First-principles data

compound; case; method; remark; result
methyl-functionalized amorphous SiO2 (model of SiOCH) with 2.8 Si-CH3/nm² and 1.4 OH/nm²; "(2,4-dimethylpentadienyl)(ethylcyclopentadienyl)ruthenium adsorbed on a full inhibitor layer of acetic acid (bound by AcOH + OH* → C2H3O2* + H2O; 0.7 per nm²), 1.45 nm² cell, gas at 10 Pa"; transition-state theory on optB88-vdW//r2SCAN+rVV10; "not checked against measurements; one patch of a glass that a learned potential made; the slab may have a lower form; with estimated vibrations"; log10(equilibrium coverage) of the molecularly adsorbed species at 250 °C, as a fraction of sites and with reactions neglected -7.2
gas-phase reaction CoCp(CO) + SiF(OH)(OSiH3)2 → CoH(OSiF(OSiH3)2)Cp(CO); "second reactant: a molecular model of a silanol beside a fluoride; surface modeled: silica"; ωB97X-D3(BJ); a species has a lower, rearranged form; Hirshfeld atomic charge q(Co) in the product 0.13 e
pristine p(2×2)-reconstructed Si(100) with buckled dimers; "surface Si atom (bonded to 3 Si, and to Zr of the adsorbate; 0.2 Å below the adsorbate-free surface's top heavy atom; one of 2 alike) beside intact adsorbed ZrCl4, coverage 0.85 per nm²"; HSE06 ΔSCF on r2SCAN+rVV10 geometries; "its lab check passed, but had no case like this; partly dissociated, with a bond stretched by over 18%; at best metastable, as a reacted form is lower"; "Si 2p3/2 core-level binding energy (CLBE, from the surface's pre-adsorption vacuum level, aligned to one measured peak) 103.56 eV; XPS chemical shift of Si 2p3/2 from the substrate component -0.73 eV"
ferroelectric orthorhombic hafnia; defect pair of interstitial hydrogen and interstitial hydrogen, charge +1, spin 1/2, about C1 symmetry, nucleus: Hf with 7 O at 2.13 to 2.21 Å and 1 H at 2.45 Å, 2.59 Å from the atom with the most spin; DD-PBE0 on HSE06 geometries; "hardly checked against measurements for such a metal; this charge is never the stable one; the electron may be partly the host's own; the orbital term is left out, and may be large; the isotropic part lacks core polarization"; "¹⁷⁷Hf isotropic hyperfine parameter a_iso 0.27 MHz; dipolar ¹⁷⁷Hf hyperfine coupling constant T (A∥ = a_iso + 2T) 10.6 MHz"
adsorbate-free Ir(111); "C atom (in CH3; bonded to 3 H, and to Ir of the surface) of the adsorbed product of the step Pt(MeCp)Me3 → Pt(MeCp)Me2* + Me*, coverage 0.98 per nm²"; r2SCAN on r2SCAN+rVV10 geometries; the product may have lower forms; "ground-state partial charge on C from Bader analysis -0.15 e; final-state Bader charge of C, including the core-hole charge -1.10 e; core-hole-induced increase in the adsorbate's Bader electron count (overestimates CT) 0.80"
dissociation of adsorbed CH3C(O)CHC(CH2)O into adsorbed CH3C(O)CHCCH2 and O on Mo(321); -; r2SCAN+rVV10//rev-vdW-DF2; not checked against measurements; Δ_rE for separately adsorbed species -1.29 eV
amorphous TiSi2O6; -; r2SCAN+rVV10; a learned potential made the glass; calculated electronic gap with band tails included 3.78 eV
gaseous NiMe; name: methylnickel; ωB97M-V without VV10//ωB97X-D3(BJ); -; dipole moment 2.00 D